Simulation summary

MgTiO$_3$(10$\bar{1}$4) (R$\bar{3}$)/Dy$_2$O$_3$(110) (Ia$\bar{3}$) interface by r2SCAN+rVV10 => ideal work of separation (W$_{sep}$) 1.58 J/m^2, minimum atom–atom distance between film and substrate 1.86 Å, dipole-induced potential shift at the interface 1.42 eV
Pm-3m Pd3Sn(111) on Fm-3m Li2O(111) by r2SCAN+rVV10 => minimum atom–atom distance between film and substrate 2.70 Å, dipole-induced potential shift at the interface 1.57 eV
TiZr on amorphous HfO2 by DFT-r2SCAN (remark: a learned potential made the glass; this method failed a lab check: effective work function on HfO₂) => effective workfunction Φ$_{eff}$ 3.568 eV
GeTe(11$\bar{2}$0) (R3m)/Bi$_2$Ti$_4$O$_{11}$(201) (C2/c) interface by r2SCAN+rVV10 => ideal work of separation (W$_{sep}$) 0.44 J/m^2, minimum atom–atom distance between film and substrate 1.90 Å, dipole-induced potential shift at the interface -0.05 eV
YOF(0001) (R$\bar{3}$m)/ZrN(100) (Fm$\bar{3}$m) interface by r2SCAN+rVV10 (remark: this method missed its lab check) => bulk static dielectric constant of the film material along the film normal 11.3, electronic contribution to the film material's bulk dielectric constant along the normal 3.11
Ni$_3$Ge/SiGe(100) stack by r2SCAN with HSE06 band edges => n-type Schottky barrier height 0.68 eV, p-type Schottky barrier height 0.35 eV
Ra(111) (Im$\bar{3}$m)/Sb$_2$Te$_2$Se(0001) (R$\bar{3}$m) interface by r2SCAN+rVV10 => minimum atom–atom distance between film and substrate 3.45 Å, dipole-induced potential shift at the interface -1.67 eV
Fm-3m Pd(100) on C2/c V2Se9(110) by r2SCAN+rVV10 => minimum atom–atom distance between film and substrate 2.34 Å, dipole-induced potential shift at the interface 0.05 eV
KNbO3/SrHfO3 on SrHfO3(001) by a dielectric-dependent hybrid + spin-orbit coupling (remark: this method failed a lab check: barrier for electrons) => CBM of the second layer relative to the first layer 2.992 eV
R-3m GeSb2Te4(0001) on P42/nmc HfO2(101) by r2SCAN+rVV10 => ideal work of separation (W$_{sep}$) 0.33 J/m^2, minimum atom–atom distance between film and substrate 3.23 Å, dipole-induced potential shift at the interface -0.16 eV
Ta(110) coating on orthorhombic perovskite-type LaScO$_3$(100) by r2SCAN+rVV10 (remark: this method failed a lab check: a work of adhesion's change between two substrates) => separation work 2.13 J/m^2, interfacial work of adhesion (bounded above by 2γ of the metal) 2.13 J/m^2, wetting angle θ 105 °
WSi$_2$(110) (I4/mmm)/Ga$_2$O$_3$(0001) (R$\bar{3}$c) interface by r2SCAN+rVV10 => minimum atom–atom distance between film and substrate 1.76 Å, dipole-induced potential shift at the interface -0.25 eV